1. SrSn2Te3 [Pmc21], neutral Te-on-Sn antisite (6-fold site), 24-atom cell, from the pure elements: GGA-PBEsol (remark: doubtful) formation energy 1.39 eV
2. TaMo3Ge7Si [Pm], neutral Mo-on-Ge antisite (next to 4 Ge, 3 Mo and 1 Ta), 24-atom cell, from the pure elements: GGA-PBEsol formation energy 2.31 eV
3. ZrTiAu6 [C2/m], neutral Ti-on-Au antisite (next to 8 Au, 2 Ti and 2 Zr), 32-atom cell, from the pure elements: PET-OMAD-S (machine-learned potential) formation energy 0.07 eV
4. Cs2SnCl2I2 [I4/mmm], neutral Sn-on-I antisite, 35-atom cell, from the pure elements: r²SCAN formation energy 4.08 eV